First-principles data

Task: estimate the DFT (r2SCAN) result for TiNb3 [P4/mmm, No. 123].
Answer: cell parameter a 4.655 Å and c-axis length 3.271 Å

Task: estimate the DFT (PBEsol) result for GdZn2Al2 [Fmmm, No. 69].
Answer: cell parameter a 5.762 Å, unit cell dimension b 5.769 Å, c-axis length 10.87 Å, crystallographic density D_x 6.289 g/cm^3, average nearest-neighbor distance ⟨d_NN⟩ 2.590 Å and average distance from Gd to its 16 nearest neighbors 3.256 Å